First-principles data

AuBrRb2 (space group R-3m) by SevenNet-0+D3(BJ) (machine-learned potential) (remark: doubtful: it relaxed to a cell whose proportions differ from the given one's by over 8%; without LO-TO splitting) => highest phonon wavenumber at q = 0 (without LO–TO splitting) 95 cm-1
Al2Tl2SSe3 (space group P3m1), -2% biaxial strain in the (0001) plane by DFT (PBEsol) (remark: without LO-TO splitting) => highest phonon wavenumber at q = 0 (without LO–TO splitting) 398 cm-1
Br2GaI (space group P63/mmc), biaxial ε_∥ = -1%, (11-20) plane by DFT (PBEsol) (remark: without LO-TO splitting) => highest phonon wavenumber at q = 0 (without LO–TO splitting) 202 cm-1
Tl2MnCl5Br (space group I4mm), on the lattice of Cs2MnCl5Br by DFT (PBEsol) (remark: without LO-TO splitting) => highest phonon wavenumber at q = 0 (without LO–TO splitting) 328 cm-1
Al2Te2BrI (space group Cm) by PET-OMat-S+D3(BJ) (machine-learned potential) (remark: without LO-TO splitting) => highest phonon wavenumber at q = 0 (without LO–TO splitting) 425 cm-1
β-HgI2, at 0.5 GPa by MACE-MPA-0+D3(BJ) (machine-learned potential) (remark: without LO-TO splitting) => highest phonon wavenumber at q = 0 (without LO–TO splitting) 180 cm-1 [lab value: HgI2 (red, P42/nmc) at ambient pressure: highest zone-centre phonon 144 cm⁻¹ (single crystal, B1g mode; some weaker modes not observed, Raman)]
AlGaRuZn (space group F-43m) by MACE-MPA-0 (machine-learned potential) (remark: without LO-TO splitting) => highest phonon wavenumber at q = 0 (without LO–TO splitting) 260 cm-1
ordered Cd0.6Zn0.4S0.2Se0.8 (space group R3m) by SevenNet-l3i5 (machine-learned potential) (remark: without LO-TO splitting) => highest phonon wavenumber at q = 0 (without LO–TO splitting) 264 cm-1
Mo2GaC (space group R3m) by optPBE-vdW (remark: without LO-TO splitting) => highest phonon wavenumber at q = 0 (without LO–TO splitting) 620 cm-1
SrP3 (space group C2/m) by PET-OMat-S (machine-learned potential) (remark: without LO-TO splitting) => highest phonon wavenumber at q = 0 (without LO–TO splitting) 432 cm-1
SnPbSi (space group P3m1) by SevenNet-l3i5 (machine-learned potential) (remark: doubtful: it relaxed to a cell whose proportions differ from the given one's by over 8%; without LO-TO splitting) => highest phonon wavenumber at q = 0 (without LO–TO splitting) 418 cm-1
AlNbTi (space group P63/mmc) by MACE-MPA-0 (machine-learned potential) (remark: without LO-TO splitting) => highest phonon wavenumber at q = 0 (without LO–TO splitting) 348 cm-1
Cu2In2STe3 (space group C2) by DFT (r2SCAN) (remark: without LO-TO splitting) => highest phonon wavenumber at q = 0 (without LO–TO splitting) 276 cm-1
Ca2PbS3 (space group P-3m1) by PET-MAD-S 1.6 (machine-learned potential) (remark: without LO-TO splitting) => highest phonon wavenumber at q = 0 (without LO–TO splitting) 312 cm-1
BAl3P2As2 (space group Pmm2) by PET-OMat-S (machine-learned potential) (remark: without LO-TO splitting) => highest phonon wavenumber at q = 0 (without LO–TO splitting) 602 cm-1
CdZnHg4Se4Te2 (space group Cm), at 4 GPa by DFT (PBEsol) (remark: without LO-TO splitting) => highest phonon wavenumber at q = 0 (without LO–TO splitting) 245 cm-1
GeNi2 (space group P63/mmc), biaxial ε_∥ = -1%, (11-20) plane by hybrid DFT (HSE06) (remark: without LO-TO splitting) => highest phonon wavenumber at q = 0 (without LO–TO splitting) 301 cm-1
Al2Pd3Sc (space group P4/mmm) by PET-OMAD-S (machine-learned potential) (remark: without LO-TO splitting) => highest phonon wavenumber at q = 0 (without LO–TO splitting) 299 cm-1
SrAl2O4 (space group Ama2) by SevenNet-0 (machine-learned potential) (remark: without LO-TO splitting) => highest phonon wavenumber at q = 0 (without LO–TO splitting) 896 cm-1
ordered In0.6Ga0.2Al0.2N (space group R3m), biaxial ε_∥ = -3%, (10-10) plane by DFT (PBEsol) (remark: without LO-TO splitting) => highest phonon wavenumber at q = 0 (without LO–TO splitting) 796 cm-1
Cd6TiO8 (space group Fm-3m) by DFT (PBEsol) (remark: without LO-TO splitting) => highest phonon wavenumber at q = 0 (without LO–TO splitting) 563 cm-1
Ti2AgAl3 (space group Cmmm), +1.5% biaxial strain in the (010) plane by DFT (PBEsol) (remark: without LO-TO splitting) => highest phonon wavenumber at q = 0 (without LO–TO splitting) 321 cm-1
ordered Ba0.5Ca0.5NiSi (space group P4mm) by hybrid DFT (HSE06) (remark: without LO-TO splitting) => highest phonon wavenumber at q = 0 (without LO–TO splitting) 353 cm-1
Mo2WZr (space group Fm-3m) by DFT (PBEsol) (remark: without LO-TO splitting) => highest phonon wavenumber at q = 0 (without LO–TO splitting) 254 cm-1